DFT results

r2SCAN meta-GGA gives an O atom (bonded to 1 In and 2 Ga; 3.74 Å from the defect) at interstitial H (charge +1; as a hydroxyl; nearest metals Ga at 2.3 Å, Zn at 2.6 Å, In at 2.8 Å, In at 2.9 Å and In at 3.0 Å) in a-InGaZnO$_{4}$ (remark: not checked against measurements; a learned potential made the glass; includes a lasting rearrangement of the glass; without the cell's charged background, about 0.2 eV higher per unit of positive charge; with the core hole its sign may differ) an O 1s binding energy shift in the initial-state approximation, relative to the O mean in the pristine film of 0.13 eV and a change in the atom's initial-state O 1s binding energy on introducing the defect of -0.17 eV.